Computed values

Task: estimate the PBEsol+D3 result for BaSrTl2I6 (R3) (+3% uniaxial strain along [0001]) (remark: doubtful: it relaxed to a cell whose proportions differ from the given one's by over 8%).
Answer: volume 45 Å3/atom

Task: estimate the PBEsol result for CoNiSi₄ (No. 59).
Answer: volume 13 Å3/atom